HSE06 gives La2AgAuGe2 (P3m1) a bandgap calculated with spin–orbit coupling (SOC) of 0.00 eV. r²SCAN predicts that MgRhPtAl (F-43m) has a bandgap calculated with spin–orbit coupling (SOC) of 0.00 eV.